1. B6CaMo2 [Immm]: DFT-r2SCAN resistivity–mean free path product along the worst axis 14.0 ×10⁻¹⁶ Ω m²
2. Nb2Zr [P6_3/mmc]: DFT-r2SCAN resistivity–mean free path product along the worst axis 12.3 ×10⁻¹⁶ Ω m²
3. Mg8Cu [I4/mmm]: DFT-r2SCAN resistivity–mean free path product along the worst axis 11.6 ×10⁻¹⁶ Ω m²
4. ordered SrGe0.5Si0.5 [P2_1/m]: DFT-r2SCAN resistivity–mean free path product along the worst axis 90.0 ×10⁻¹⁶ Ω m²
5. CuGa2Hf2 [C2/m]: DFT-r2SCAN resistivity–mean free path product along the worst axis 25.7 ×10⁻¹⁶ Ω m²
6. AgLa2Pd [Amm2]: DFT-r2SCAN resistivity–mean free path product along the worst axis 15.3 ×10⁻¹⁶ Ω m²
7. Ge2YZn2 [Cmcm]: DFT-r2SCAN resistivity–mean free path product along the worst axis 30.7 ×10⁻¹⁶ Ω m²
8. Ca3N6Nb2Ta [C2/m]: DFT-r2SCAN resistivity–mean free path product along the worst axis 22.5 ×10⁻¹⁶ Ω m²